{"compound": "clean (110) surface of molybdenum", "system": "Ru atom (bonded to 7 C, and to 3 Mo of the surface) of intact adsorbed (benzene)(1,3-cyclohexadiene)ruthenium, coverage 0.89 per nm²", "method": "PBEsol ΔSCF on r2SCAN+rVV10 geometries", "remark": "not checked against measurements; partly dissociated, with a bond stretched by over 18%; less sure for a transition metal in a compound", "core-level Ru 3d5/2 binding-energy shift (relative to Ru bonded to 10 C in gaseous Ru(C6H6)(chd), after adding the adsorbate-free surface's work function) [eV]": -0.37}